DFT results

Within DFT-r2SCAN, Tb4TeS3 in P63/mmc is found to have an elongation ratio of the Wulff shape of 1.09, a flatness of the minimum-surface-energy crystal shape of 1, a Wulff area ratio A_{hkl}/A_total for the dominant form of 53 %, a mean specific surface energy of the Wulff polyhedron of 0.90 J m-2, a formation energy E_f of 5 nm NPs of -1.958 eV per atom and a sphericity of the Wulff shape of 0.95.
Sᵢ in BaGe₂O₅ in Cmce was studied in the study of a defect (r2SCAN, against HSE06's band edges), where its E_form (mid-gap Fermi level, growth conditions favoring the defect) equals 3.64 eV and its energy to form the interstitial from its elemental reservoir at a mid-gap Fermi level equals 3.07 eV.
Within RPBE, a (310)-oriented surface of Hf₄N₅Nb in I4/m is found to have an O adsorption energy (RPBE) of -1.41 eV.
cubic Laves phase Al₂La was studied in r2SCAN+rVV10, quasi-harmonic to first order, where its direction-averaged linear expansion coefficient αL(300 K) computed with the r2SCAN functional equals 11.2 ×10⁻⁶ K⁻¹, its r2SCAN average linear TEC in the range 300–1000 K equals 12.0 ×10⁻⁶ K⁻¹, its mode-averaged Grüneisen parameter at room temperature calculated with the r²SCAN functional equals 1.34 and its isochoric temperature derivative of pressure at room temperature from r2SCAN equals 2.36 MPa/K.
Within r2SCAN+rVV10, a (111)-oriented surface of Al₈In₃RuSb₁₂ in P1 (remark: may be polar) is found to have a surface energy σ of 0.75 J m-2.
A (101̄2)-oriented surface of C₃Hf₂Ta in P3̄m1 was studied in DFT-r2SCAN (remark: on (10−12), O next to Hf, H to C and Hf), where its kinetic barrier to dissociation of surface-bound H₂O with the r2SCAN meta-GGA equals 0.30 eV and its H₂O dissociation TS energy (r2SCAN) equals -0.446 eV.
Within DFT-r2SCAN, a (101̄0)-oriented surface of C₂SiTa₄ in P6₃/mmc is found to have a r2SCAN-calculated fluorine adsorption energy ΔE_F of -2.14 eV.
Within evGW0, AsS₅Se in P1 is found to have a computed electronic band gap of 3.57 eV.
Within DFT-r2SCAN, antiperovskite InNNi₃ is found to have a magnetic moment per atom of 0.00 μB/atom.
As measured, Cr2MgO4 (Fd-3m) has an ordered moment of 2.63 μB (for Cr, 4.2 K). Within DFT-r2SCAN, Cr₂MgO₄ in Fd3̄m is found to have a largest atomic magnetic moment of 2.41 μB, a μ0M of 0.00 T and a FM stabilisation energy against the most favourable competing order of -38 meV per magnetic atom.
A (100)-oriented surface of OSc₂ in I4₁/amd was studied in DFT-r2SCAN, where its surface energy σ equals 1.29 J m-2.
A (102)-oriented surface of BCoMo in Pnma (no spin) was studied in DFT-r2SCAN, where its surface energy σ equals 3.83 J m-2.